Simulation summary

Formula  Symmetry  Theory  Result
HgZn3S4  I-42m  r2SCAN meta-GGA  electronic part of the relative permittivity (ε_el) 6.12; min ω_opt(Γ) 55 cm^-1; highest phonon frequency at Γ with the non-analytical term correction 343 cm^-1
barium metasilicate (BaSiO3)  P212121  r2SCAN meta-GGA  electronic part of the relative permittivity (ε_el) 2.84; min ω_opt(Γ) 40 cm^-1; highest phonon frequency at Γ with the non-analytical term correction 1080 cm^-1
Li2SiN2  I-42d  r2SCAN meta-GGA  electronic part of the relative permittivity (ε_el) 3.98; lowest optic-mode frequency ω_opt,min 208 cm^-1; highest phonon frequency at Γ with the non-analytical term correction 1034 cm^-1; Pekar factor 1/ε_∞ − 1/ε_0 0.150
TiGe2O6  C2  r2SCAN meta-GGA  electronic part of the relative permittivity (ε_el) 3.09; lowest optic-mode frequency ω_opt,min 98 cm^-1; highest phonon frequency at Γ with the non-analytical term correction 981 cm^-1; spectral width with ε′ < 0 between 770 and 1250 cm⁻¹ 104 cm^-1
Sr2WO5  Pna21  r2SCAN meta-GGA  electronic part of the relative permittivity (ε_el) 4.05; min ω_opt(Γ) 30 cm^-1; highest phonon frequency at Γ with the non-analytical term correction 874 cm^-1; average frequency ω_avg of the polar lattice vibrations 95 cm^-1
ZnBe3Te4  P-43m  r2SCAN meta-GGA  electronic part of the relative permittivity (ε_el) 7.12; min ω_opt(Γ) 81 cm^-1; highest phonon frequency at Γ with the non-analytical term correction 498 cm^-1; Pekar factor 1/ε_∞ − 1/ε_0 0.0274
palmierite-type strontium phosphate  -  r2SCAN meta-GGA  electronic part of the relative permittivity (ε_el) 2.98
SnTa2O6  C2/c  r2SCAN meta-GGA  electronic part of the relative permittivity (ε_el) 5.58; min ω_opt(Γ) 56 cm^-1; highest phonon frequency at Γ with the non-analytical term correction 922 cm^-1